Li2AuSn (F-43m) | r²SCAN | real part of the relative permittivity at 633 nm -5.2 | imaginary part of the dielectric function at 633 nm 1.9
TiRhPt4 (C2/m) | r²SCAN | real part of the relative permittivity at 633 nm -6.1 | imaginary part of the dielectric function at 633 nm 35
Sr3CaPd (C2/m) | r²SCAN | real part of the relative permittivity at 633 nm -8.1 | imaginary part of the dielectric function at 633 nm 5.7
Ba3Pt2Ag2Zn4 (P-3m1) | r²SCAN | real part of the relative permittivity at 633 nm -4.8 | imaginary part of the dielectric function at 633 nm 16
Sc5Pt4Au (P4/mmm) | r²SCAN | real part of the relative permittivity at 633 nm -6.2 | imaginary part of the dielectric function at 633 nm 5.8
Sc8C3NS4 (R-3m) | r²SCAN | real part of the relative permittivity at 633 nm 13 | imaginary part of the dielectric function at 633 nm 5.6
AgGa5Al6 (C2/m) | r²SCAN | real part of the relative permittivity at 633 nm -53 | imaginary part of the dielectric function at 633 nm 24
rocksalt CeP | r2SCAN+rVV10 | real part of the relative permittivity at 633 nm 12 | imaginary part of the dielectric function at 633 nm 8.1
Ba4SrSn3O12 (Im-3m) | r²SCAN | real part of the relative permittivity at 633 nm 2.5 | imaginary part of the dielectric function at 633 nm 0.47
Y2Ir3Pd2B4 (Fmmm) | r²SCAN | real part of the relative permittivity at 633 nm 0.92 | imaginary part of the dielectric function at 633 nm 18
NbGa2 (I41/amd) | r²SCAN | real part of the relative permittivity at 633 nm -0.48 | imaginary part of the dielectric function at 633 nm 22
Zr3Zn2Ga (Cmmm) | r²SCAN | real part of the relative permittivity at 633 nm 1.9 | imaginary part of the dielectric function at 633 nm 18
CuAlAsO (P4/nmm) | r²SCAN | real part of the relative permittivity at 633 nm 3.1 | imaginary part of the dielectric function at 633 nm 12
LiRhCu6 (P-6m2) | r²SCAN | real part of the relative permittivity at 633 nm -7.5 | imaginary part of the dielectric function at 633 nm 23
Cs2Na(CO3)2 (R-3m) | r²SCAN | real part of the relative permittivity at 633 nm 1.2 | imaginary part of the dielectric function at 633 nm 0.83
HfZr2Ni2Pd2P4 (Pm) | r²SCAN | real part of the relative permittivity at 633 nm 6.8 | imaginary part of the dielectric function at 633 nm 22
ZrTa5Nb6 (Immm) | r²SCAN | real part of the relative permittivity at 633 nm -5.1 | imaginary part of the dielectric function at 633 nm 9.8
SrCuGe (Imm2) | r²SCAN | real part of the relative permittivity at 633 nm 6.6 | imaginary part of the dielectric function at 633 nm 16
TlLaO (P4/nmm) | r²SCAN | real part of the relative permittivity at 633 nm 0.34 | imaginary part of the dielectric function at 633 nm 17
Co4AlSe8 (F-43m) | r²SCAN | real part of the relative permittivity at 633 nm 7.0 | imaginary part of the dielectric function at 633 nm 14
Mg4Pd2Ga5 (P2/m) | r²SCAN | real part of the relative permittivity at 633 nm -21 | imaginary part of the dielectric function at 633 nm 19
LaRu2Si2 (I4/mmm) | r²SCAN | real part of the relative permittivity at 633 nm 7.4 | imaginary part of the dielectric function at 633 nm 17
Ni2Pt2GeSi (P4mm) | r²SCAN | real part of the relative permittivity at 633 nm 1.2 | imaginary part of the dielectric function at 633 nm 21
Sc6AlSb2 (P-62m) | r²SCAN | real part of the relative permittivity at 633 nm -0.45 | imaginary part of the dielectric function at 633 nm 16
Mg6In2Sn (P4_2/mnm) | r²SCAN | real part of the relative permittivity at 633 nm -33 | imaginary part of the dielectric function at 633 nm 20
SrGaN (P4/nmm) | r²SCAN | real part of the relative permittivity at 633 nm 1.5 | imaginary part of the dielectric function at 633 nm 5.1
Hf3C2S (P6_3/mmc) | r²SCAN | real part of the relative permittivity at 633 nm 0.44 | imaginary part of the dielectric function at 633 nm 16
BaCu3Si (P4/nmm) | r²SCAN | real part of the relative permittivity at 633 nm -2.5 | imaginary part of the dielectric function at 633 nm 16
Ti2IrPdCu2In2 (P-4m2) | r²SCAN | real part of the relative permittivity at 633 nm 1.7 | imaginary part of the dielectric function at 633 nm 20
La8Ir3Au3N (R-3m) | r²SCAN | real part of the relative permittivity at 633 nm -2.5 | imaginary part of the dielectric function at 633 nm 8.5
ZnGa7Al4 (P-1) | r²SCAN | real part of the relative permittivity at 633 nm -63 | imaginary part of the dielectric function at 633 nm 19
LaCeCu2Ge2 (P-3m1) | r²SCAN | real part of the relative permittivity at 633 nm 1.7 | imaginary part of the dielectric function at 633 nm 15